First-principles data

Crystal & Symmetry & Method & Remark & Highest phonon frequency, without LO-TO splitting [cm-1] & Zero-point energy [eV/atom] & Vibrational entropy at 298 K per mole of formula units [J/(mol K)] \\
\hline
Ru$_4$Si$_3$ & No. 62 & rev-vdW-DF2 & - & 408 & 0.043 & 182.4 \\
MoCl3 & C2/c & rev-vdW-DF2 & open d shells are described poorly without a U & 392 & 0.038 & 118.9 \\
Zr$_2$P & No. 65 & rev-vdW-DF2 & - & 401 & 0.038 & 85.8 \\
orthorhombic iridium monosilicide & - & rev-vdW-DF2 & has imaginary modes & 432 & 0.042 & 60.2 \\